Computed values

K2PdH3Cl (Amm2)
functional: PBEsol
lowest zone-center optical phonon frequency (negative if imaginary): 85.36 1/cm
relative permittivity ε_r (electronic contribution, averaged over directions): 3.404
threshold energy for strong absorption (10 per micrometer): 2.440 eV
reflectance at 589 nm: 15.49 %
index of refraction at 589 nm: 2.298
imaginary refractive index (589 nm): 0.005